Simulation summary

Compound, Space group, Case, Functional, Remark, Result
alpha-Al2O3, R-3c, "H on O's site, charge -1, H relaxed off the site, like an interstitial beside a vacancy, no free-carrier scattering, 1e20 defects/cm³, averaged over directions", r2SCAN + T-matrix and Boltzmann transport, this method missed its lab check on dopants that give free carriers, LTC at 300 K with the defect modelled solely by its mass difference ΔM 39.1 W/m·K
4H-SiC, -, "Y_Si, 4H phase, silicon k position, q = -1, 1×10²⁶ defects/m³, no scattering by free electrons or holes", PBEsol (partly with r2SCAN force constants) + T-matrix and Boltzmann transport, "the same calculation in r2SCAN missed its lab check on dopants that give free carriers; the defect's scattering is probably a little low; from a small supercell, whose images affect the defect strongly", in-plane (⊥ c) lattice thermal conductivity at 300 K 156 W/m·K; κ_ph(300 K) along c 135 W/m·K